Relaxed structures from a DFT study of CoCp2 adsorbed on fluorinated rutile SnO2(110), with 4.7 terminal F and 4.7 bridging F per nm²

They can include metastable forms and reference structures, such as a clean host or a free molecule. Learned potentials proposed many of the starting structures, and made any amorphous part.

A slab (C10CoF24H10O84Sn48, net moment 1 μB), relaxed in r2SCAN+rVV10 with the first 78 atoms held:
177
Lattice="11.7086 0 0 4.0184 10.9974 0 0 0 35" pbc="T T F"
F 2.622 1.834 5.001
F 5.241 3.667 5.001
F 7.865 5.499 5.001
F 10.487 7.33 5.001
F 13.108 9.16 5.001
F 4.019 10.996 5
F 7.162 0.92 5.77
F 9.783 2.751 5.77
F 12.404 4.586 5.769
F 3.317 6.419 5.77
F 5.939 8.251 5.77
F 8.559 10.085 5.769
Sn 11.705 0.003 6.897
Sn 2.618 1.837 6.897
Sn 5.239 3.67 6.898
Sn 7.86 5.502 6.898
Sn 10.481 7.336 6.897
Sn 13.102 9.168 6.897
O 9.626 0.186 7.003
O 4.697 1.655 7.011
O 12.247 2.019 7.004
O 7.318 3.487 7.01
O 3.159 3.853 7.006
O 9.939 5.321 7.011
O 5.781 5.686 7.006
O 12.559 7.154 7.012
O 8.402 7.519 7.005
O 3.473 8.987 7.01
O 11.023 9.352 7.005
O 6.094 10.82 7.011
Sn 5.851 0.004 7.1
Sn 8.472 1.837 7.101
Sn 11.093 3.67 7.098
Sn 13.714 5.503 7.1
Sn 4.627 7.336 7.1
Sn 7.248 9.169 7.099
O 7.161 0.921 8.353
O 9.782 2.755 8.352
O 12.402 4.587 8.352
O 3.316 6.42 8.352
O 5.937 8.254 8.352
O 8.558 10.087 8.352
O 11.704 0.006 8.982
O 2.617 1.838 8.983
O 5.239 3.671 8.984
O 7.86 5.503 8.984
O 10.481 7.336 8.983
O 13.102 9.17 8.983
Sn 1.308 0.92 10.277
Sn 3.929 2.753 10.277
Sn 6.55 4.586 10.278
Sn 9.171 6.419 10.278
Sn 11.792 8.252 10.277
Sn 14.413 10.085 10.277
O 9.217 0.771 10.363
Sn 7.162 0.921 10.416
O 5.106 1.071 10.364
O 11.839 2.604 10.364
Sn 9.783 2.753 10.415
O 7.727 2.903 10.363
O 2.751 4.437 10.364
Sn 12.404 4.586 10.414
O 10.348 4.736 10.364
O 5.373 6.27 10.362
Sn 3.317 6.42 10.415
O 12.969 6.569 10.362
O 7.994 8.103 10.363
Sn 5.938 8.252 10.415
O 3.882 8.402 10.363
O 10.614 9.936 10.362
Sn 8.559 10.085 10.415
O 6.503 10.235 10.362
O 11.706 0.004 11.594
O 2.618 1.837 11.595
O 5.239 3.671 11.595
O 7.86 5.504 11.595
O 10.482 7.336 11.595
O 13.102 9.169 11.594
O 7.162 0.916 12.465
O 9.786 2.751 12.465
O 12.404 4.585 12.465
O 3.314 6.419 12.465
O 5.938 8.254 12.464
O 8.559 10.084 12.466
Sn 11.708 0.004 13.622
Sn 2.62 1.837 13.628
Sn 5.24 3.669 13.629
Sn 7.86 5.501 13.629
Sn 10.48 7.333 13.628
Sn 13.101 9.166 13.623
O 9.651 0.15 13.72
O 4.676 1.687 13.714
O 12.273 1.985 13.715
O 7.296 3.519 13.713
O 3.185 3.819 13.716
O 9.916 5.35 13.714
O 5.805 5.651 13.715
O 12.537 7.184 13.714
O 8.425 7.483 13.716
O 3.449 9.019 13.718
O 11.047 9.315 13.715
O 6.072 10.852 13.714
Sn 5.85 0.001 13.777
Sn 8.473 1.835 13.769
Sn 11.096 3.669 13.776
Sn 13.713 5.5 13.776
Sn 4.627 7.334 13.768
Sn 7.25 9.168 13.776
O 7.167 0.917 15.09
O 9.783 2.746 15.089
O 12.404 4.585 15.095
O 3.317 6.423 15.089
O 5.933 8.252 15.089
O 8.559 10.084 15.095
O 0.003 0.004 15.709
O 2.624 1.836 15.713
O 5.243 3.667 15.717
O 7.86 5.498 15.717
O 10.479 7.329 15.715
O 13.098 9.161 15.71
Sn 1.314 0.92 16.946
Sn 11.788 8.245 16.95
Sn 14.415 10.082 16.92
Sn 3.932 2.751 16.957
Sn 6.551 4.583 16.958
Sn 9.171 6.414 16.957
O 9.243 0.731 17.128
O 5.084 1.099 17.101
O 11.862 2.565 17.099
O 7.708 2.928 17.108
O 2.775 4.4 17.1
O 10.327 4.764 17.102
O 5.394 6.236 17.105
O 12.948 6.599 17.103
O 8.018 8.067 17.099
O 3.858 8.434 17.127
O 10.641 9.899 17.102
O 6.479 10.264 17.101
Sn 7.156 0.919 17.155
Sn 9.784 2.756 17.154
Sn 12.405 4.582 17.171
Sn 3.317 6.408 17.154
Sn 5.945 8.246 17.153
Sn 8.56 10.081 17.171
F 2.616 1.831 18.313
F 5.242 3.667 18.312
F 7.861 5.498 18.312
F 10.485 7.333 18.314
F 13.108 9.168 18.316
F 15.721 10.994 18.315
F 7.16 0.893 19.081
F 9.807 2.739 19.08
F 12.405 4.576 19.091
F 3.295 6.424 19.081
F 5.943 8.268 19.079
F 8.554 10.082 19.092
H 3.592 8.71 19.639
H 9.392 0.392 19.655
C 9.452 0.419 20.727
C 3.652 8.753 20.71
H 5.432 10.043 21.041
H 11.251 1.679 21.074
H 13.61 7.529 21.328
H 11.744 10.15 21.331
C 10.434 1.108 21.488
C 4.632 9.454 21.462
C 14.468 8.118 21.614
C 12.58 10.767 21.624
Co 14.481 10.123 21.936
C 4.346 9.255 22.845
C 10.154 0.884 22.868
C 3.186 8.427 22.939
C 8.994 0.055 22.953
H 10.737 1.245 23.701
H 4.887 9.685 23.674
H 14.405 8.122 23.851
H 12.565 10.677 23.861
